First-principles data

r²SCAN gives La on Hf's site next to interstitial H in HfO2 (space group Pca21) (charge 0, C1 symmetry, local vibrational mode: the 2nd highest of 2, a bend or wag of H across its bond to O) a ν_harm of 952 1/cm and a harmonic wavenumber after ¹⁶O → ¹⁸O isotopic substitution of one oxygen atom 0.97 Å from the defect's hydrogen of 950 1/cm. r2SCAN+rVV10 predicts that a gain peak (mostly the O-H stretch of hydrogen-bonded OH bonded to two Al; the lower in wavenumber of 2 such) in the infrared difference spectrum (after less before, reacting groups only, field normal to the surface, 20 cm-1 line width) of the step O-H* + SiPh(OMe)3 → O-SiPh(OMe)2* + MeOH on hydroxylated alpha-Al2O3 (0001) carrying 15.3 × 10¹⁴ bridging OH/cm² (in-plane cell area of 1.4 nm²) (remark: such values missed their lab check in r2SCAN+rVV10; the product may have lower forms) has a ν̃_harm of 3610 1/cm. rev-vdW-DF2 predicts that the band of the antisymmetric Si-C stretch of CH3 bonded to Si (mixed with the rock of CH3 bonded to Si; one mode per cell) at the reacting site after the step O-H* + SiMe3(NMe2) → O-SiMe3* + HNMe2 on silylated α-cristobalite SiO2(101) (OSiMe3 coverage 2.4 nm⁻², OH coverage 2.4 nm⁻²) (in-plane cell area of 1.6 nm²) (remark: such values missed their lab check in r2SCAN+rVV10; one of several forms of this termination; the product may have lower forms) has a ν̃_harm of 685 1/cm. r2SCAN+rVV10 predicts that the band of the free N-H stretch of hydrogen-bonded NH2 bonded to Hf and Si (the higher in wavenumber of 2 such; one mode per cell) at the reacting site after the step N-HfCl(NH2)2* + NH3 → N-Hf(NH2)3* + HCl (earlier: HfCl4 binds at N-H and loses Cl as HCl, then NH3 replaces the grafted group's Cl with NH2, releasing HCl (twice)) on (0001) face of beta-Si3N4 carrying 6.0 NH2 sites and 6.0 NH sites per nm² (in-plane cell area of 1.5 nm²) (remark: such values missed their lab check in r2SCAN+rVV10; the product may have lower forms) has a ν̃_harm of 3558 1/cm and a harmonic wavenumber with deuterium substituted for hydrogen of 2613 1/cm. r2SCAN+rVV10 predicts that a loss peak (mostly the umbrella of CH3 bonded to three Ru) in the infrared difference spectrum (after less before, reacting groups only, field normal to the surface, 20 cm-1 line width) of the step AlMe2* → AlMe* + Me* (earlier: AlMe3 monomer dissociates at its bond to Me) on bare ruthenium (0001) substrate (in-plane cell area of 1.0 nm²) (remark: such values missed their lab check in r2SCAN+rVV10; one Me had left the Al atom beforehand, which the equation doesn't show; other bonds also changed, which the equation doesn't show; the product may have lower forms) has a ν̃_harm of 1190 1/cm. GGA-PBEsol gives the band of the rock of CH3 bonded to Ga (mixed with the rock of CH3 bonded to Si; the highest in wavenumber of 3 such; one mode per cell) at the reacting site after the step Ga(CH3)3(g) → Ga(CH3)2* + CH3* (at two bonded surface atoms (bare Si and bare Si)) on otherwise H-passivated (110) surface of Si (in-plane cell area of 1.3 nm²) (remark: the product may have lower forms) a ν̃_harm of 745 1/cm. HSE06 at r2SCAN's lattice gives the magnesium–fluorine complex (Mg_{Si}–F_{i}) in 4H-SiC (4H polytype, charge +1, C1 but nearly Cs symmetry, local vibrational mode: the highest of 5, mostly of atoms other than the defect's F and Mg, in a phonon gap) (remark: its lab check passed, but had no case like this; the ground state's spin is unsure) a ν_harm of 713 1/cm. rev-vdW-DF2 gives the band of the symmetric Ir-Si stretch of SiH2 bonded to three Ir (mixed with the rock of SiH2 bonded to three Ir; bend of IrH bonded to 9 Ir and Si; one mode per cell) at the reacting site before the step SiH3* → SiH2* + H* (earlier: SiH4 dissociates at its bond to H) on bare iridium (111) substrate (in-plane cell area of 1.0 nm²) (remark: such values missed their lab check in r2SCAN+rVV10; one H had left the Si atom beforehand, which the equation doesn't show) a ν̃_harm of 317 1/cm. HSE gives O on Ge's site in diamond-cubic Ge (space group Fd-3m) (at the measured lattice, charge -1, C2v symmetry, local vibrational mode: the highest of 2, an asymmetric Ge-O-Ge stretch) a harmonic vibrational frequency (64-site supercell, single k-point) of 680 1/cm. HSE06 at r2SCAN's lattice predicts that Al on Zn's site next to interstitial H in ZnTe (space group F-43m) (charge 0, C3v symmetry, local vibrational mode: the 2nd highest of 3, a bend or wag of H across its bond to Al, 2-fold degenerate) has a harmonic vibrational frequency (64-site supercell, single k-point) of 728 1/cm. r²SCAN predicts that the sulfur–fluorine complex (S_{N}–F_{i}) in wurtzite GaN (space group P6_3mc) (charge 0, Cs symmetry, local vibrational mode: the 7th highest of 7, mostly of atoms other than the defect's F, in a phonon gap) (remark: its lab check passed, but had no case like this) has a ν_harm of 373 1/cm and a vibrational frequency in the harmonic approximation with one sulfur-32 atom 2.35 Å from the defect's fluorine replaced by sulfur-34 of 366 1/cm. GGA-PBEsol predicts that the band of the umbrella of CH3 bonded to C (4 modes per cell) at the reacting site after the step SiH3(NiPr2) → SiH3* + NiPr2* on bare molybdenum (110) substrate (in-plane cell area of 1.1 nm²) (remark: such values missed their lab check in r2SCAN+rVV10; the product may have lower forms) has an intensity-weighted average harmonic wavenumber of 1327 1/cm. HSE06 at r2SCAN's lattice predicts that a vacancy of Ge next to interstitial H in α-quartz GeO2 (space group P3121) (charge -3, C1 symmetry, local vibrational mode: the 3rd highest of 3, mostly of atoms other than the defect's H, in a phonon gap) (remark: its lab check passed, but had no case like this) has a harmonic vibrational frequency (72-site supercell, single k-point) of 817 1/cm. GGA-PBEsol gives the band of the umbrella of CH3 bonded to C (3 modes per cell) at the reacting site before the step O-H* + O-SiH2(NHtBu)* → (O)2SiH2* + tBuNH2 (earlier: SiH2(NHtBu)2 binds at O-H and loses NHtBu as tBuNH2) on a-InGaZnO4 with 6.9 surface OH sites per nm² (in-plane cell area of 1.2 nm²) (remark: such values missed their lab check in r2SCAN+rVV10; one small patch, and a learned potential made the glass) an intensity-weighted average harmonic wavenumber of 1330 1/cm. RPBE at r2SCAN's lattice predicts that B on Si's site next to interstitial O in zinc-blende SiGe (space group F-43m) (an ordered alloy, charge -1, C1 but nearly Cs symmetry, local vibrational mode: the highest of 6, mainly a stretch of Si-O) (remark: the structure may be metastable in r2SCAN) has a harmonic vibrational frequency (64-site supercell, single k-point) of 966 1/cm. GGA-PBEsol predicts that the band of the umbrella of CH3 bonded to N (mixed with the antisymmetric deformation of CH3 bonded to Si and W; 2 modes per cell) at the reacting site after the step SiMe3(NMe2) → SiMe3* + NMe2* on bare tungsten (110) substrate (in-plane cell area of 1.1 nm²) (remark: such values missed their lab check in r2SCAN+rVV10; the product may have lower forms) has an intensity-weighted average harmonic wavenumber of 1380 1/cm. RPBE at r2SCAN's lattice predicts that the scandium–nitrogen complex (Sc_{Al}–N_{i}) in 2H-AlN (charge +2, C1 but nearly Cs symmetry, local vibrational mode: the only one, mainly a stretch of N-N) has a ν_harm of 1751 1/cm. r²SCAN predicts that the magnesium–lithium complex (Mg_{Zn}–Li_{i}) in wurtzite ZnO (charge +1, Cs symmetry, local vibrational mode: the 2nd highest of 5) (remark: its lab check passed, but had no case like this; may lie within the host's longitudinal optical band) has a ν_harm of 592 1/cm and a harmonic frequency with ⁶Li replacing ⁷Li at the defect's Li site of 610 1/cm. PBEsol at r2SCAN's lattice gives C on As's site next to C on As's site in CuAu-I ordered InGaAs2 (space group P-4m2) (In and Ga in alternate (001) planes (the real alloy is mostly random), charge +2, C1 symmetry, local vibrational mode: the highest of 4 found about its light atoms, mainly a stretch of C-C) a harmonic vibrational frequency (64-site supercell, single k-point) of 1835 1/cm. RPBE at r2SCAN's lattice gives the nitrogen–silicon complex (N_{O}–Si_{Zr}) in monoclinic ZrO2 (charge -1, at a 4-fold site of O, C1 symmetry, local vibrational mode: the 2nd highest of 3) (remark: its lab check passed, but had no case like this; may lie within the host's longitudinal optical band) a ν_harm of 808 1/cm. PBEsol at r2SCAN's lattice predicts that the carbon–vacancy complex (C_{P}–v_{P}) in zinc-blende InP (space group F-43m) (charge +2, Cs symmetry, local vibrational mode: the 3rd highest of 3, mainly a stretch of In-C) has a harmonic vibrational frequency (64-site supercell, single k-point) of 456 1/cm.